Simulation summary

[PBE] trigonal RuCu2Al6 intermetallic in No. 164, Fe_Ru, 1 of 4 replaced: lattice constant a = 4.068 Å, lattice constant c = 10.29 Å, mean distance from the doped site to its 8 nearest neighbours = 2.476 Å, change in volume per atom = -0.699 %
[PBEsol] orthorhombic GaAl2P2N in No. 44: lattice constant a = 3.612 Å, lattice constant b = 3.662 Å, lattice constant c = 15.16 Å, density = 3.307 g/cm³, mean distance to the nearest neighbour = 2.164 Å, shortest distance between two atoms = 1.991 Å
[r²SCAN] tetragonal potassium niobium oxide K3NbO8 in No. 121: lattice constant a = 6.809 Å, lattice constant c = 7.764 Å; vs observed: a = 6.79, c = 7.88 Å (K3CrO8 type)
[PBEsol] orthorhombic ordered Zr0.5Ti0.5H in No. 47, Mn_Ti, 1 of 8 replaced: lattice constant a = 3.020 Å, lattice constant b = 3.110 Å, lattice constant c = 4.720 Å, mean distance from the doped site to its 4 nearest neighbours = 1.773 Å, change in volume per atom = -1.050 %
[PBE] tetragonal ordered NaAlSi0.5Ge0.5 in No. 99: lattice constant a = 4.166 Å, lattice constant c = 7.399 Å
[PBEsol] rhombohedral NiCO3 in No. 167: lattice constant a = 4.575 Å, lattice constant c = 14.47 Å; vs observed: a = 4.598, c = 14.723 Å (calcite type, 299 K, X-ray diffraction)
[PBEsol] trigonal HfNb2CN2 in No. 164, B_C, 1 of 4 replaced: lattice constant a = 3.153 Å, lattice constant c = 7.706 Å, mean distance from the doped site to its 6 nearest neighbours = 2.216 Å, change in volume per atom = 0.778 %
[r²SCAN] Cu, Al_Cu, 1 of 27 replaced: lattice constant a = 3.590 Å, mean distance from the doped site to its 12 nearest neighbours = 2.548 Å, change in volume per atom = 0.949 %